{"compound": "K2PdBr2Cl2", "space_group": "Pmm2", "method": "r2SCAN+rVV10", "ΔE(VB1–VB2) [eV]": 0.00}
{"compound": "ecandrewsite (ZnTiO3)", "method": "r2SCAN", "ΔE(VB1–VB2) [eV]": 0.00}
{"compound": "BaInF5", "space_group": "P212121", "method": "r2SCAN", "ΔE(VB1–VB2) [eV]": 0.00}
{"compound": "(PCl4)(Cl3)", "space_group": "P-421m", "method": "r2SCAN+rVV10", "ΔE(VB1–VB2) [eV]": 0.00}